First-principles data

With r2SCAN+rVV10, we obtain for Tl₂SnIBrCl₂ (space group I4mm) an energy offset between the first and second valence bands of 2.38 eV. With DFT (r2SCAN), we obtain for InAl11O17 (space group P63/mmc) an energy offset between the first and second valence bands of 0.00 eV. With DFT (r2SCAN), we obtain for RbC₂AsO₆ (space group C2/c) an energy offset between the first and second valence bands of 0.00 eV. With r2SCAN+rVV10, we obtain for Nb₃SIBr₃Cl₃ (space group P3m1) an energy offset between the first and second valence bands of 0.00 eV. With r2SCAN+rVV10, we obtain for Rb₃NbSe₄ (space group I-43m) an energy offset between the first and second valence bands of 0.00 eV. Calculations on FrAgGeO3 (space group C2/m) with DFT (r2SCAN) yield an energy offset between the first and second valence bands of 0.66 eV. Calculations on C₁₁H₉N₅O₆ (space group P-1) with r2SCAN+rVV10 yield an energy offset between the first and second valence bands of 0.01 eV. Calculations on C₁₈H₁₀Cl₂N₂O (space group P-1) with r2SCAN+rVV10 yield an energy offset between the first and second valence bands of 0.13 eV. With r2SCAN+rVV10, we obtain for RbLiTiCl₆ (space group P312) an energy offset between the first and second valence bands of 0.00 eV. With DFT (r2SCAN), we obtain for Ba₂La₂Ge₄O₁₃ (space group C2/c) an energy offset between the first and second valence bands of 0.00 eV. With r2SCAN+rVV10, we obtain for PbTmInBr₆ (space group P-31c) an energy offset between the first and second valence bands of 0.00 eV. With DFT (r2SCAN), we obtain for MgAl₂S₄ (space group Fd-3m) an energy offset between the first and second valence bands of 0.00 eV. Calculations on C₁₈H₁₂CrF₆ (space group P-1) with r2SCAN+rVV10 yield an energy offset between the first and second valence bands of 1.06 eV. With DFT (r2SCAN), we obtain for chalcopyrite BeGeN₂ an energy offset between the first and second valence bands of 0.00 eV. Calculations on CaMg2(SO4)3 (space group P63/m) with DFT (r2SCAN) yield an energy offset between the first and second valence bands of 0.00 eV. Calculations on PbAc₂MgO₆ (space group P2₁/c) with DFT (r2SCAN) yield an energy offset between the first and second valence bands of 0.10 eV.